Computed values

We ran HSE06 hybrid DFT on phosphorus substituting for silicon with added hydrogen close to the interface between Si4O5N2 and Si(001) (at a depth of 3.5 Å in the Si from interface 1) (remark: one site in one model; not checked against measurements) and found that its energy released on binding a free H atom, with the defect in charge state +1 both before and after is 0.95 eV. We ran HSE06 hybrid DFT on V_O + H near the interface of a-La2O3 on a-SiO2 (within non-crystalline SiO2, 1.6 Å from interface no. 1) (remark: one site in one model; a nearby site is lower; a lower state of another sort isn't counted; the passivant doesn't stay bonded at the defect; its depth differs with its charge; not checked against measurements) and found that its energy released on binding a free H atom, with the defect in charge state +1 both before and after is 4.96 eV. We ran r2SCAN meta-GGA on O on N's site with added H near the interface of Si3N4 on the polar faces of Al0.25Ga0.75N (4.1 Å into the Al0.25Ga0.75N from interface 1, the metal face, (0001), of Al0.25Ga0.75N against Si3N4) (remark: one site in one model; not checked against measurements) and found that its energy released on binding a free H atom, with the defect in charge state +1 both before and after is -0.09 eV. When a Ge dangling bond (backed by three O) with added H near the interface of GeO2 on Ge(110) (2.0 Å into the amorphous GeO2 from interface 2) is calculated with HSE06 hybrid DFT (remark: one site in one model; a lower structure may be missing; not checked against measurements), the energy released on binding a free H atom, with the defect in charge state 0 both before and after is 3.43 eV, the energy required to remove H as a free atom with EF at the top of the Ge valence band is 3.43 eV, the binding energy relative to an isolated H atom with the Fermi level at Ge midgap (positive = bound) is 3.43 eV and the binding energy Eb with respect to a free H atom (EF at the Ge CBM, Eb > 0 if bound) is 3.34 eV. We ran HSE06 hybrid DFT on a near-interface V_O–H defect in the m-HfO2(001)/a-SiO2 stack (within non-crystalline SiO2, 2.0 Å from interface no. 1) (remark: one site in one model; includes a wider rearrangement of the stack; not checked against measurements) and found that its energy released on binding a free H atom, with the defect in charge state +1 both before and after is 4.17 eV and its binding energy (positive if bound) relative to a free H atom (Fermi level at mid-gap of monoclinic HfO2) is 2.75 eV. When Al on Si's site with added H near the interface of nitrided SiO2 on the polar faces of 4H-SiC (Si-face 4H-SiC(0001)/nitrided SiO2 interface 1, 0.5 Å on the 4H-SiC side) is calculated with HISS (remark: one site in one model; its depth differs with its charge; not checked against measurements), the energy released on binding a free H atom, with the defect in charge state 0 both before and after is 4.69 eV, the Eb(H) (free-atom reference, EF = EV of 4H-SiC, positive if bound) is 4.69 eV and the hydrogen binding energy referenced to the isolated atom (Fermi energy at the center of the 4H-SiC bandgap, positive if favorable) is 3.22 eV. We ran r2SCAN meta-GGA on V_O + H near the interface of a-Al2O3 on a-SiO2 (within non-crystalline SiO2, 0.5 Å from interface no. 1) (remark: one site in one model; includes a wider rearrangement of the stack; the passivant doesn't stay bonded at the defect; an unsure charge correction; its depth differs with its charge; not checked against measurements) and found that its E_bind of H (isolated-atom reference, positive = stable against loss of the atom), EF at the amorphous Al2O3 VBM is 4.23 eV. We ran r2SCAN meta-GGA on P on Si's site with added H near the interface of HfO2/SiO2 on Si(001) (at a depth of 7.2 Å in Si, measured from interface 1 between its upper (001) face and SiO2) (remark: one site in one model; the passivant doesn't stay bonded at the defect; not checked against measurements) and found that its energy required to remove H as a free atom with EF at the top of the Si valence band is 1.01 eV, its binding energy relative to an isolated H atom with the Fermi level at Si midgap (positive = bound) is 1.18 eV and its binding energy Eb with respect to a free H atom (EF at the Si CBM, Eb > 0 if bound) is 1.56 eV. When a Ga dangling bond with three N back-bonds plus an added H atom near the interface between SiO2 and GaN(1-100) (within GaN, 0.7 Å from interface no. 2) is calculated with HSE06 hybrid DFT (remark: one site in one model; a lower structure may be missing; not checked against measurements), the energy gain on capture of a neutral H atom from vacuum (Fermi level at the centre of the GaN gap, positive if exothermic) is 1.98 eV and the binding energy relative to an isolated H atom with the Fermi level at the conduction band minimum of GaN (positive = bound) is 3.28 eV. We ran r2SCAN meta-GGA on C_O with added H near the a-Al2O3/a-In3GaZn2O8 interface (within non-crystalline In3GaZn2O8, 2.3 Å from interface no. 1) (remark: one site in one model; includes a wider rearrangement of the stack; an unsure charge correction; the passivant doesn't stay bonded at the defect; its depth differs with its charge; not checked against measurements) and found that its E_bind of H (isolated-atom reference, positive = stable against loss of the atom), EF at the amorphous In3GaZn2O8 VBM is 4.31 eV, its dissociation energy for release of a free H atom, EF at midgap of a-In3GaZn2O8 is 3.72 eV and its E_bind of H (isolated-atom reference, positive = stable against loss of the atom), EF at the amorphous In3GaZn2O8 CBM is 3.13 eV. When a Si dangling bond with three N back-bonds plus an added H atom near the interface between Si3N4 and the polar faces of GaN (1.0 Å into amorphous Si3N4 from interface 2 (N face, (000-1), of GaN)) is calculated with r2SCAN meta-GGA (remark: one site in one model; a lower structure may be missing; not checked against measurements), the binding energy relative to an isolated H atom with the Fermi level at the conduction band minimum of GaN (positive = bound) is 3.96 eV. When an O vacancy plus H close to the interface between orthorhombic-phase Hf0.5Zr0.5O2(100) and amorphous SiO2 (orthorhombic Hf0.5Zr0.5O2 side, distance to interface 2 = 1.8 Å) is calculated with r2SCAN meta-GGA (remark: one site in one model; not checked against measurements), the energy released on binding a free H atom, with the defect in charge state +1 both before and after is 3.69 eV, the energy released on binding a free H atom, with the defect in charge state 0 both before and after is 2.96 eV, the energy released on binding a free H atom, with the defect in charge state -1 both before and after is 3.06 eV and the binding energy (positive if bound) relative to a free H atom (Fermi level at the CBM of orthorhombic Hf0.5Zr0.5O2) is 2.70 eV.